Simulation summary

CeCo2GeSi (I4mm) was studied in MACE-MPA-0 (machine-learned potential), where its energy of formation equals -0.67 eV per atom.

Within DFT-PBE, ordered Mg0.75Zn0.25O (C2/c) is found to have an energy of formation of -2.37 eV per atom.

Within DFT (LDA), Sb2SC (P63/mmc) (remark: doubtful: it includes the strain energy of another functional's geometry) is found to have an energy of formation of 0.67 eV per atom.

Within PET-OMat-S (machine-learned potential), AlMoN2 (P-3m1) is found to have an energy of formation of -0.77 eV per atom.

zirconium silicate (ZrSiO4) (P-4m2) was studied in DFT-PBE (remark: doubtful: it includes the strain energy of another functional's geometry), where its energy of formation equals -2.52 eV per atom. Experimentally, ZrSiO4 (zircon, I41/amd) has a formation enthalpy of -2034.2 kJ/mol, or -3.5138 eV/atom (298.15 K).

Within PBE+D3(BJ), MgSnZn2O4 (C2/m) is found to have an energy of formation of -1.57 eV per atom.

CuAl7 (R-3m) was studied in PET-OMat-S (machine-learned potential), where its energy of formation equals -0.03 eV per atom.

CuIn2AsS2 (I-4m2) was studied in DFT-PBEsol, where its energy of formation equals -0.38 eV per atom.

Within DFT-PBEsol, VMoSe5 (I4mm) is found to have an energy of formation of 0.00 eV per atom.

NaLiTi4O8 (F-43m) was studied in MACE-MPA-0 (machine-learned potential), where its energy of formation equals -2.94 eV per atom.

An isolated sheet of GaTeCl was studied in PET-MAD-S 1.6 (machine-learned potential), where its energy of formation equals -0.86 eV per atom.

monoclinic double perovskite La2MnFeO6 was studied in PBE+U, where its energy of formation equals -2.93 eV per atom.